First-principles data

formula & space group & method & formation energy [eV/atom] \\
\hline
Al1 As2 Bi2 In3 & P3m1 & PET-OMat-S (machine-learned potential) & -0.06 \\